First-principles data

Within PBEsol ΔSCF on r2SCAN+rVV10 geometries, a Cl atom (in Cl3H3HfO4Ta; bonded to Hf; accepting an H bond from O; one of 3 alike) of the adsorbed product of the step Ta-O-H* + HfCl4 → Ta-O-HfCl3* + HCl (earlier: TaCl5 binds at O-H and loses Cl as HCl, then H2O replaces the grafted group's Cl with OH, releasing HCl (four times)) on α-cristobalite SiO2(101) with 4.9 single silanols per nm² (coverage 0.61 per nm²) (remark: not checked against measurements; the product may have lower forms) is found to have a Cl 2p3/2 CLS vs. Hf-bonded Cl in gas-phase HfCl<sub>4</sub> of -1.70 eV.